First-principles data

trigonal Pd2Au7 (No. 162) was studied in r2SCAN meta-GGA, where its first-neighbor distance r(Pd–Au) equals 2.85 angstrom and its NN Au–Au separation equals 2.86 angstrom.
Within r²SCAN+rVV10, TlHS4 (P-1) is found to have a first-neighbor distance r(H–S) of 1.37 angstrom, a NN S–S separation of 2.06 angstrom and a first-neighbor distance r(Tl–S) of 3.05 angstrom.
Within r2SCAN meta-GGA, monoclinic Sr2WN3 (No. 15) is found to have a first-neighbor distance r(W–N) of 1.85 angstrom and a first-neighbor distance r(Sr–N) of 2.60 angstrom.
Within r²SCAN+rVV10, monoclinic AgIrBr4 (No. 12) is found to have a first-neighbor distance r(Ir–Br) of 2.50 angstrom and a first-neighbor distance r(Ag–Br) of 2.82 angstrom.